Calculated properties

compound  system  theory  remark  binding energy Eb of the tungsten 4f7/2 level with respect to the Fermi energy after calibration to one experimental line [eV]  W 4f7/2 CLS relative to the substrate component [eV]
clean W(110)  surface W atom (bonded to 10 W, and to C of the adsorbate; level with the adsorbate-free surface's top heavy atom; one of 2 alike) beside reacted GaMe3 (split into CH3Ga (on W) and 2 × CH3 (on W)), surface coverage 0.88 nm⁻²  PBEsol ΔSCF on r2SCAN+rVV10 geometries  its lab check passed, but had no case like this; other products may be lower  31.22  -0.17